Simulation summary

According to ωB97X-D3(BJ), gaseous SiF3(OPh)⁺ (doublet, cation of: trifluoro(phenoxy)silane) has a min. Si-F distance (centre to ligand) of 1.550 Å, a longest Si(center)–F(ligand) distance of 1.560 Å, a distance between the silicon and oxygen atoms of 1.679 Å, a smallest angle subtended at silicon by two bonded fluorine atoms of 111 deg, a largest F–Si–F bond angle of 113 deg and a narrowest F–Si–O angle of 105 deg.
At the ωB97X-D3(BJ) level, gaseous SiF2(NH3)⁻ (doublet, in loosely held pieces, anion of: amminedifluorosilicon) (remark: the ion is at best metastable) shows a minimum interatomic separation between Si and F of 1.692 Å and a distance between the silicon and nitrogen atoms of 3.742 Å.